AlHg₂AgTe₄ (space group I4̄2m, #121); PBEsol; elastic constant C44 22.36 GPa; Poisson's ratio (Hill average) 0.345; longitudinal speed of sound in a polycrystal 3.144 km/s; transverse speed of sound in a polycrystal 1.530 km/s; elastic Debye temperature 160.9 K
SrRbCl₃ (space group P4/mbm, #127); PBEsol+D3(BJ); elastic constant C44 7.62 GPa; Poisson's ratio (Hill average) 0.350; longitudinal speed of sound in a polycrystal 3.679 km/s; transverse speed of sound in a polycrystal 1.769 km/s; elastic Debye temperature 187.4 K
TlAsTe2 (space group R-3m); r2SCAN; elastic constant C44 28.93 GPa; Poisson's ratio (Hill average) 0.248; longitudinal speed of sound in a polycrystal 3.036 km/s; transverse speed of sound in a polycrystal 1.756 km/s; elastic Debye temperature 184.9 K
Hg₂Cd₃S₂Te₃ (space group R3m, #160); Stillinger-Weber (force field); elastic constant C44 19.29 GPa; Poisson's ratio (Hill average) 0.312; longitudinal speed of sound in a polycrystal 3.411 km/s; transverse speed of sound in a polycrystal 1.783 km/s; elastic Debye temperature 191.1 K
AuRb₅O₂Te (space group P4/mmm, #123); PBEsol; elastic constant C44 6.66 GPa; highest zone-centre vibration of the computed cell 585.4 cm⁻¹; Poisson's ratio (Hill average) 0.302; longitudinal speed of sound in a polycrystal 2.855 km/s; transverse speed of sound in a polycrystal 1.519 km/s; elastic Debye temperature 157.6 K
Pd₄Sr₂As₃ (space group I4̄m2, #119); PET-OMAD-S (machine-learned potential); elastic constant C44 29.95 GPa; Poisson's ratio (Hill average) 0.347; longitudinal speed of sound in a polycrystal 4.235 km/s; transverse speed of sound in a polycrystal 2.050 km/s; elastic Debye temperature 251.2 K
CaSrGe (space group P4/nmm, #129); MACE-MPA-0 (machine-learned potential); elastic constant C44 21.55 GPa; Poisson's ratio (Hill average) 0.255; longitudinal speed of sound in a polycrystal 4.396 km/s; transverse speed of sound in a polycrystal 2.523 km/s; elastic Debye temperature 263.4 K
TiTa2Ru4Al (space group R-3m); PET-MAD-S 1.6 (machine-learned potential); elastic constant C44 93.87 GPa; Poisson's ratio (Hill average) 0.288; longitudinal speed of sound in a polycrystal 5.161 km/s; transverse speed of sound in a polycrystal 2.814 km/s; elastic Debye temperature 379.1 K
ZnCd₄STe₄ (space group R3m, #160); Stillinger-Weber (force field); elastic constant C44 19.79 GPa; Poisson's ratio (Hill average) 0.297; longitudinal speed of sound in a polycrystal 3.701 km/s; transverse speed of sound in a polycrystal 1.987 km/s; elastic Debye temperature 210.6 K
SrGe₂ (space group R3̄m, #166); PET-OMAD-S (machine-learned potential); elastic constant C44 40.89 GPa; Poisson's ratio (Hill average) 0.207; longitudinal speed of sound in a polycrystal 4.244 km/s; transverse speed of sound in a polycrystal 2.578 km/s; elastic Debye temperature 288.9 K
PbNaCsF₆ (space group P312, #149); SevenNet-0 (machine-learned potential); elastic constant C44 7.96 GPa; Poisson's ratio (Hill average) 0.284
SnInMg₂Sr (space group I4mm, #107); PET-MAD-S 1.6 (machine-learned potential); elastic constant C44 29.15 GPa; Poisson's ratio (Hill average) 0.217; longitudinal speed of sound in a polycrystal 4.082 km/s; transverse speed of sound in a polycrystal 2.454 km/s; elastic Debye temperature 266.2 K
Mo5Ir4Rh (space group P4/mmm); PET-OMAD-S (machine-learned potential); elastic constant C44 193.7 GPa; Poisson's ratio (Hill average) 0.265; longitudinal speed of sound in a polycrystal 5.725 km/s; transverse speed of sound in a polycrystal 3.236 km/s; elastic Debye temperature 439.7 K
Cu₃RuY₄ (space group P4/mmm, #123); PET-OMat-S (machine-learned potential); elastic constant C44 35.55 GPa; Poisson's ratio (Hill average) 0.304; longitudinal speed of sound in a polycrystal 4.383 km/s; transverse speed of sound in a polycrystal 2.324 km/s; elastic Debye temperature 281.9 K
ZnCuAs (space group P6₃mc, #186); PET-OMat-S (machine-learned potential); elastic constant C44 12.99 GPa; Poisson's ratio (Hill average) 0.341; longitudinal speed of sound in a polycrystal 4.091 km/s; transverse speed of sound in a polycrystal 2.010 km/s; elastic Debye temperature 254.1 K
In₅YCa₄ (space group P4/mmm, #123); SevenNet-l3i5 (machine-learned potential); elastic constant C44 20.49 GPa; Poisson's ratio (Hill average) 0.357
AlCu₂Ni (space group I4̄m2, #119); EAM (force field); elastic constant C44 47.26 GPa; Poisson's ratio (Hill average) 0.367; longitudinal speed of sound in a polycrystal 3.917 km/s; transverse speed of sound in a polycrystal 1.793 km/s; elastic Debye temperature 256.2 K
HfGeO4 (space group I41/amd); SevenNet-l3i5 (machine-learned potential); elastic constant C44 83.86 GPa; highest zone-centre vibration of the computed cell 866.7 cm⁻¹; Poisson's ratio (Hill average) 0.311; longitudinal speed of sound in a polycrystal 6.587 km/s; transverse speed of sound in a polycrystal 3.450 km/s; elastic Debye temperature 504.3 K
AlZn₃V₃ (space group P6₃/m, #176); PET-OMAD-S (machine-learned potential); elastic constant C44 38.66 GPa; Poisson's ratio (Hill average) 0.345; longitudinal speed of sound in a polycrystal 5.469 km/s; transverse speed of sound in a polycrystal 2.663 km/s; elastic Debye temperature 374.2 K
Cu₂WTi₃ (space group P4/mmm, #123); PET-MAD-S 1.6 (machine-learned potential); elastic constant C44 62.08 GPa; Poisson's ratio (Hill average) 0.375
NiCo₂W (space group I4/mmm, #139); PET-OMat-S (machine-learned potential); elastic constant C44 154.2 GPa; Poisson's ratio (Hill average) 0.303; longitudinal speed of sound in a polycrystal 5.627 km/s; transverse speed of sound in a polycrystal 2.990 km/s; elastic Debye temperature 437.5 K
Pt2PdSi4 (space group R-3m); MACE-MPA-0 (machine-learned potential); elastic constant C44 48.36 GPa; Poisson's ratio (Hill average) 0.387; longitudinal speed of sound in a polycrystal 4.727 km/s; transverse speed of sound in a polycrystal 2.030 km/s; elastic Debye temperature 270.9 K
zircon-type ZrSiO₄; MACE-MPA-0+D3(BJ) (machine-learned potential); elastic constant C44 92.15 GPa; Poisson's ratio (Hill average) 0.305; longitudinal speed of sound in a polycrystal 8.589 km/s; transverse speed of sound in a polycrystal 4.552 km/s; elastic Debye temperature 677.4 K; vs measured: C44 113.6 GPa (zircon), Poisson's ratio 0.25 (zircon, 298 K), longitudinal speed of sound 8.935 km/s (zircon, single crystal, 298 K, Hill average from single-crystal elastic constants, ultrasonic pulse), transverse speed of sound 4.828 km/s (zircon, single crystal, 298 K, Hill average from single-crystal elastic constants, ultrasonic pulse), Debye temperature 725 K (zircon, from elastic constants)
Ta4Mo (space group R-3m); EAM (force field); elastic constant C44 69.93 GPa; Poisson's ratio (Hill average) 0.330; longitudinal speed of sound in a polycrystal 4.436 km/s; transverse speed of sound in a polycrystal 2.232 km/s; elastic Debye temperature 287.2 K
PtPdGe (space group P6₃mc, #186); PET-OMAD-S (machine-learned potential); elastic constant C44 63.00 GPa; Poisson's ratio (Hill average) 0.359; longitudinal speed of sound in a polycrystal 4.191 km/s; transverse speed of sound in a polycrystal 1.964 km/s; elastic Debye temperature 264.1 K
PdFeZr₂ (space group P4/mmm, #123); PET-OMat-S (machine-learned potential) (remark: doubtful: it relaxed to a cell whose proportions differ from the given one's by over 8%); elastic constant C44 26.11 GPa; Poisson's ratio (Hill average) 0.406; longitudinal speed of sound in a polycrystal 4.402 km/s; transverse speed of sound in a polycrystal 1.749 km/s; elastic Debye temperature 228.0 K
PbSe (space group P6₃/mmc, #194); r2SCAN; elastic constant C44 36.79 GPa; Poisson's ratio (Hill average) 0.287; longitudinal speed of sound in a polycrystal 3.239 km/s; transverse speed of sound in a polycrystal 1.772 km/s; elastic Debye temperature 189.5 K; vs measured: PbSe (Fm-3m): Poisson's ratio 0.28, longitudinal speed of sound 3200 m/s (300 K, ultrasonic pulse-echo); PbSe (NaCl type, Fm-3m): transverse speed of sound 1760 m/s; PbSe (cubic, Fm-3m): Debye temperature 138 K (single crystal)
Hf2AgCu (space group P4mm); MACE-MPA-0 (machine-learned potential); elastic constant C44 68.79 GPa; Poisson's ratio (Hill average) 0.308; longitudinal speed of sound in a polycrystal 4.083 km/s; transverse speed of sound in a polycrystal 2.149 km/s; elastic Debye temperature 272.3 K
Ni₈LaSr₃ (space group R3m, #160); SevenNet-0 (machine-learned potential); elastic constant C44 17.93 GPa; highest zone-centre vibration of the computed cell 215.1 cm⁻¹; Poisson's ratio (Hill average) 0.385; longitudinal speed of sound in a polycrystal 4.043 km/s; transverse speed of sound in a polycrystal 1.747 km/s; elastic Debye temperature 229.5 K
Au₄RuSc₅ (space group P4/mmm, #123); PET-MAD-S 1.6 (machine-learned potential); elastic constant C44 52.36 GPa; Poisson's ratio (Hill average) 0.310
Ir₂SrSi₂ (space group I4/mmm, #139); PET-OMat-S (machine-learned potential); elastic constant C44 84.63 GPa; Poisson's ratio (Hill average) 0.193; longitudinal speed of sound in a polycrystal 4.686 km/s; transverse speed of sound in a polycrystal 2.889 km/s; elastic Debye temperature 361.6 K
MoW₂Ta₃ (space group P4/mmm, #123); EAM (force field); elastic constant C44 112.2 GPa; Poisson's ratio (Hill average) 0.317; longitudinal speed of sound in a polycrystal 4.676 km/s; transverse speed of sound in a polycrystal 2.421 km/s; elastic Debye temperature 315.3 K